First-principles data

Q: What does DFT-PBEsol give for a Si atom occupying a Ga lattice site (Si_Ga) in In2GaAlAs4 [I-42m] (sublattice concentration 1/5) (remark: doubtful)?
A: The substitution energy E_sub is 1.1 eV.

Q: What does DFT-r2SCAN give for a Li atom occupying a Mg lattice site (Li_Mg) in Mg2Pt9Sb [P4/mmm] (sublattice concentration 1/8)?
A: The substitution energy E_sub is 0.9 eV.

Task: estimate the r²SCAN+SOC result for an Ag atom occupying a Cu lattice site (Ag_Cu) in V2PdCu [P4/mmm] (sublattice concentration 1/8).
Answer: substitution energy E_sub 0.9 eV

Task: estimate the DFT-PBEsol result for a Ge atom occupying a C lattice site (Ge_C) in Nb4AlSnC2 [P-6m2] (sublattice concentration 1/8).
Answer: substitution energy E_sub 3.6 eV

Task: estimate the SOGGA result for Co substituting for Ni in RhNiSi2 [P4mm] (1 in 8) (remark: doubtful: it includes the strain energy of another functional's geometry).
Answer: substitution energy E_sub 0.3 eV

Task: estimate the DFT-PBEsol result for Ag substituting for In (6-fold site) in SrIn5 [F-43m] (1 in 20) (remark: doubtful).
Answer: substitution energy E_sub 0.0 eV

Q: What does DFT (LDA) give for a Sb atom occupying a Te lattice site (Sb_Te) (next to 4 Ag and 2 Bi) in Ag3BiTe4 [C2/m] (sublattice concentration 1/12) (remark: doubtful: it includes the strain energy of another functional's geometry)?
A: The substitution energy E_sub is 0.4 eV.

Q: What does DFT-HSE06 give for a Mn atom occupying an Au lattice site (Mn_Au) (site 2 of 2) in TlAu3O6 [C2/m] (sublattice concentration 1/9) (remark: doubtful: it includes the strain energy of another functional's geometry)?
A: The substitution energy E_sub is -4.2 eV.